First-principles data

1. CdLuNO (Pmma), on the lattice of MgLuNO: r²SCAN (remark: without LO-TO splitting) highest zone-center phonon 619 cm⁻¹
2. InB5Sb6 (P3m1): r2SCAN+SOC formation energy 0.3 eV per atom
3. Ge3Si11 (#160), +2.4% axial strain in the [1-100] direction: GFN1-xTB (tight binding) volume 23 Å³ per atom
4. Zn3S2Te (I-4m2), -0.5% uniaxial strain along [001]: r2SCAN-L energy relative to the unstrained cell 0.307 meV/atom, uniaxial stress, positive in tension -0.227 GPa
5. CsRbSe (#216): PET-MAD-S 1.6 (machine-learned potential) shear modulus (Hill average) 5.14 GPa, Young's modulus (Hill average) 13.69 GPa, elastic constant C11 23.70 GPa, elastic constant C12 8.53 GPa, elastic constant C44 3.94 GPa, Poisson's ratio (Hill average) 0.332
6. AgH6NaPt (#149): SevenNet-0 (machine-learned potential) volume 11 Å³ per atom
7. RbPtO6I (P312), +0.8% biaxial strain in the (11-20) plane: HSE06 theoretical band gap 3.8 eV
8. GaIn3PSb3 (#160): r²SCAN theoretical band gap 0.0 eV
9. F6SrTi (#166): GGA-PBEsol electron effective mass 4.47 electron masses
10. ordered ZrTe0.25S0.75 (#25): MACE-MPA-0 (machine-learned potential) elastic Debye temperature 417.7 K
11. AlInN3Sc (#164): r2SCAN+SOC electron effective mass 0.48 electron masses
12. CdPb6S7 (#139): HSE06 density 7.196 g/cm³, mean distance to the nearest neighbour 2.754 Å, lattice constant a 4.198 Å, lattice constant c 41.38 Å, mean distance from the S site to its 6 nearest neighbours 2.965 Å
13. ordered Ta0.5Nb0.5Bi (#25), +1% isotropic strain within the (010) plane: r²SCAN lowest optical phonon at the zone centre (negative if imaginary) 38.15 cm⁻¹
14. MgZn3O4 (Cmmm): r²SCAN formation energy -1.9 eV per atom
15. Au2NiIn (I4/mmm): r²SCAN formation energy 0.0 eV per atom
16. LiRuBr4 (I-4): HSE06 (remark: doubtful: a missing or small moment may come from starting with too little spin, or none) theoretical band gap 1.8 eV
17. AuPdSi2Sr (#119), -1.2% axial strain in the [110] direction: HSE06 volume 19 Å³ per atom
18. PbTiO3 (Imma): PBEsol+U static dielectric constant 80; vs expt.: PbTiO3 (P4mm): static permittivity 200 (ceramic, approximate)
19. Sr2Pt3Sn (R-3m): PET-OMat-S (machine-learned potential) elastic constant C44 27.62 GPa, Poisson's ratio (Hill average) 0.318, longitudinal speed of sound in a polycrystal 3.636 km/s, transverse speed of sound in a polycrystal 1.877 km/s, elastic Debye temperature 223.6 K
20. GaInO3 (#36), +1.5% strain along [100], no Poisson relaxation: r2SCAN+D3(BJ) energy relative to the unstrained cell 2.250 meV/atom, uniaxial stress, positive in tension 3.864 GPa
21. VSi (P213): rev-vdW-DF2 formation energy -0.4 eV per atom
22. CsLiO2Zn (#119): HSE06 electron effective mass 0.34 electron masses
23. CoPtSi4 (P4/mmm), at 9 GPa: GGA-PBEsol resistivity from phonons at 300 K (in the basal plane) 11.88 μΩ cm, resistivity from phonons at 300 K (along c) 16.06 μΩ cm, electron-phonon coupling constant λ 0.326, electrons' mean free path at 300 K 13.31 nm
24. Ag2SrY (#123): PBEsol+SOC (remark: doubtful: the average over energy may be far from the value at the Fermi level itself, and can even change the other way) density of states within about 0.2 eV of the Fermi level 0.795 states/eV per atom